Computed values

HSE06 run on Li4Mg2Cd2Bi3Sb [Fmm2] (remark: doubtful: it includes the strain energy of another functional's geometry) finished: ΔE_mix vs. P-4m2 Li2MgCdBi2 and P-4m2 Li2MgCdSb2 = 0.898 meV atom⁻¹